Calculated properties

Within DFT-PBEsol, Al3 Zr5 (I4/mcm) ([001] axis strained uniaxially by -0.75%) is found to have a total energy per atom referenced to zero strain of 0.613 meV per atom and a uniaxial normal stress (compression negative) of -1.174 GPa.

Ba4 Bi1 P1 S1 (I4mm) was studied in DFT-HSE06, where its density ρ equals 4.686 g/cc, its mean NN distance equals 3.100 Å, its unit cell dimension a equals 5.741 Å, its lattice parameter c equals 17.66 Å and its ⟨d⟩ from the S site to its 5 NNs equals 2.951 Å.

In1 Sb1 (R-3m) was studied in vdW-DF-C09, where its density of states within about 0.2 eV of the Fermi energy equals 0.642 states/eV per atom and its mean Fermi speed equals 9.747 10⁵ m/s.

Ge3 Pb4 Sn1 (Cmm2) (+1% equibiaxial strain in (100)) was studied in DFT-r2SCAN, where its density of states within about 0.2 eV of the Fermi energy equals 0.261 states/eV per atom and its average of the two in-plane principal stresses (tension taken as positive) equals 0.570 GPa.